Calculated properties

When a freestanding anatase-phase (I41/amd) TiO₂ nanosheet with (101) faces and 6 cation layers (dopants in the surface cation layer: 1 Ce for Ti in a bare 2×1 cell of 39 Å²) is calculated with r2SCAN+rVV10 (remark: this method missed its lab check), the segregation energy of Ce from the film's middle, negative if favorable is -1.026 eV per Ce.